DFT results

LaCaF5 (C2/c) by r2SCAN → number of electrons in occupied 5d states per La atom 0.9, normalized first moment of the occupied La 5d projected density of states about the VBM -2.05 eV, number of electrons in occupied 4f states per La atom 0.2, normalized first moment of the occupied La 4f projected density of states about the VBM -1.25 eV, number of electrons in occupied 2p states per F atom 5.6, normalized first moment of the occupied F 2p projected density of states about the VBM -1.23 eV
RbNiC2N2Cl (I4/mmm) by r2SCAN → maximum sphere-projected spin moment 1.61 μ_B
cesium hexafluororhenate(IV) (Cs2ReF6) (P-3m1) by r2SCAN → pressure derivative of the band gap -14.4 meV/GPa, calculated change in band gap per unit volumetric strain 0.36 eV, calculated aV (lowest direct gap) 0.29 eV, volume dependence of the magnetic moment, ∂ln m/∂ln V 0.01, bulk modulus (K) 25.1 GPa
Y6CTe3Se2 (C2/m) by r2SCAN+rVV10 → average QTAIM atomic volume of Y 16.3 Å³, average QTAIM atomic volume of C 23.1 Å³, average QTAIM atomic volume of Te 38.9 Å³, average QTAIM atomic volume of Se 31.2 Å³
TlK2AsCl6 (R3) by HSE06 → calculated band gap Eg 2.86 eV
ordered Ba0.25Ca0.75Mg (P4/mmm) by r2SCAN → calculated band gap Eg 0.00 eV
AuCa2N (Cmcm) by r2SCAN → unscreened Drude plasma energy 1.84 eV, minimum unscreened plasma energy over polarizations 0.27 eV, lowest plasmon energy ħω_pl 1.01 eV, transparency bandwidth above the plasmon resonance 0.00 eV, solar absorptivity of the opaque material 58 %, visible light transmission (VLT) through a 10 nm film 32 %
Zn2AuLa (Amm2) by r2SCAN → DOS(EF) (with SOC) 0.52 per eV per atom
Pb2CdO2Br2 (C2/m) by r2SCAN+rVV10 shifted to the HSE06 gap → E_onset (direct absorption, α = 1/μm) 3.36 eV, calculated energy difference ΔE (absorption onset minus band gap) 0.27 eV, E_onset (direct absorption, α = 10/μm) 4.25 eV, 589 nm absorption coefficient due to k-conserving transitions 0.00 per μm, ideal solar cell efficiency for a 0.5 μm thick absorber with direct absorption only 1.5 %
CoNiKCl6 (P312) by r2SCAN+U+rVV10 → energy above the convex hull 76 meV per atom, D_calc 2.81 g/cm^3
BeNa2GeAs2 (P3m1) by r2SCAN with spin–orbit coupling → spin splitting of the valence band 0.00 meV, conduction-band spin splitting 0.00 meV, k-linear conduction-band spin-splitting coefficient 0.06 eV Å
NiLaCa2 (Amm2) by r2SCAN → E_form -0.07 eV per atom
Ga2Au2Mg3 (Cmmm) by r2SCAN → imaginary part of the dielectric constant due to interband transitions at 0.5 eV 112, imaginary part of the dielectric constant due to interband transitions at 0.75 eV 71, imaginary part of the dielectric constant due to interband transitions at 1 eV 35, imaginary part of the dielectric constant due to interband transitions at 1.25 eV 24, imaginary part of the dielectric constant due to interband transitions at 1.5 eV 17, imaginary part of the dielectric constant due to interband transitions at 2 eV 14
EuAgRb2Cl6 (Fm-3m) by HSE06 → calculated band gap Eg 1.11 eV
Zr21S8 (I4/m) by r2SCAN → average QTAIM atomic volume of Zr 19.4 Å³, average QTAIM atomic volume of S 20.9 Å³
Ca3Si2As4 (C2/c) by HSE06 → calculated Eg (direct) 1.43 eV, calculated electronic band gap Eg with SOC included 1.41 eV